DFT results

* strontium lead zirconium oxide (SrPbZr3O8) in Cm: hybrid DFT (HSE06) B_0 100 GPa